crystal & symmetry & case & theory & shortest S–C bond length, q = +2 [Å] & off-center distance of the S dopant, charge state +2 [Å] & shortest S–C bond length, q = +1 [Å] & off-center distance of the S dopant, charge state +1 [Å] & shortest S–C bond length, q = 0 [Å] & off-center distance of the S dopant, charge state 0 [Å] \\
\hline
C & Fd-3m & S on C's site & hybrid DFT (HSE06) & 1.70 & 0.00 & 1.70 & 0.09 & 1.71 & 0.22 \\